Calculated properties

Crystal; Symmetry; System; Method; Remark; Result
aluminium trifluoride; -; Al primary knock-on atom (PKA), α-AlF3, 6 F neighbours, 176-atom supercell at 0 K, PKA direction [-0.73 1 -0.27 0.68], 43° from the closest bond direction, impact parameter 0.8 Å with the F atom 3.6 Å ahead, single trajectory at E_PKA = 29.7 eV; r2SCAN; not checked against measurements; stored energy of the relaxed damage 6.52 eV
GaSb; F-43m; recoiling Sb atom, bonded to 4 Ga, 144-atom cell at 0 K, kicked along [-0.2 -1 -0.57], 29° from pointing at a bonded neighbour, on a line that passes 1.3 Å from the Ga atom 2.3 Å ahead; r2SCAN molecular dynamics; not checked against measurements; stored energy of the relaxed damage for a recoil energy of 14.3 eV 4.07 eV